We ran MS1 on Cu$_2$IrMg (P4/mmm) and found that its electronic density of states near the Fermi level (within about 0.4 eV) is 0.488 states/eV per atom.
We ran PBEsol on the lead disulfide(001) surface (Pnnm) (10.9 Å film) and found that its conduction band minimum below the vacuum level is 3.91 eV.
We ran SCAN+rVV10 on a substitutional zirconium impurity at the hafnium site (site 2 of 4) in Hf$_4$S$_3$Se$_4$Te (P3m1) (1 in 12) and found that its electronic density of states near the Fermi level (within about 0.4 eV) is 0.192 states/eV per atom.
We ran r2SCAN+rVV10 on ScAcTeO$_6$ (P312) and found that its formation energy is -2.79 eV/atom.
When a neutral vacant strontium site in Rh$_2$LaSrN$_2$ (P$\bar{4}$m2) (24-atom cell) is calculated with PBEsol (remark: doubtful), the electronic density of states near the Fermi level (within about 0.4 eV) is 0.413 states/eV per atom.
We ran r2SCAN on a neutral vacant arsenic site (site 1 of 6) in Al$_7$As$_6$Sb (R3m) (42-atom cell, from the pure elements) and found that its formation energy is 4.47 eV.
We ran PBEsol on a neutral vacant iridium site in SnIr$_2$Ba$_2$Si (P4mm) (24-atom cell) and found that its average outward relaxation of the first-neighbor shell around the defect is -0.347 Å and its greatest distance moved by any host atom is 0.596 Å.
When a (010)-oriented film of Al$_2$Ga$_3$NP$_4$ (about 8 Å thick (on the ordered crystal's own axes), with Sb for the outermost P) is calculated with HSE06, the conduction band minimum below the vacuum level is 3.62 eV.
We ran HSE06 on the (100) surface of CdSn4Se5 (I4/m) (4.7 Å film) and found that its calculated band-gap energy is 0.00 eV.
When the Ti$_2$ScN$_3$(010) surface (Immm) (8.6 Å film) is calculated with r2SCAN, the electronic density of states near the Fermi level (within about 0.2 eV) is 0.333 states/eV per atom.
When a neutral vacant copper site (site 2 of 2) in AlCu$_3$S$_4$ (I$\bar{4}$2m) (40-atom cell, from the pure elements) is calculated with vdW-DF3-opt2 (remark: doubtful: it includes the strain energy of another functional's geometry), the formation energy is 1.63 eV.
When a substitutional bromine impurity at the selenium site (site 3 of 5) in Zr$_2$HfSSe$_5$ (P3m1) (1 in 20) is calculated with LDA (remark: doubtful: it includes the strain energy of another functional's geometry), the substitutional energy is -0.45 eV.
We ran r2SCAN+SOC on ZnMoNb$_2$ (P4/mmm) and found that its electronic density of states near the Fermi level (within about 0.2 eV) is 0.453 states/eV per atom and its Fermi velocity averaged over the Fermi surface is 4.289 10⁵ m/s.
When the (100) surface of Au3SbBi2 (Cmcm) (6.8 Å film) is calculated with HSE06, the E$_{vac}$ − E$_F$ is 4.22 eV.
We ran rev-vdW-DF2 on a neutral tantalum self-interstitial in Pt$_2$SnTaSe$_8$ (Pm) (24-atom cell, from the pure elements) and found that its formation energy is 0.49 eV.
When an isolated sheet of 4H-silver monoiodide (4 layers) is calculated with rVV10 (remark: doubtful), the VBM depth below vacuum is 5.80 eV.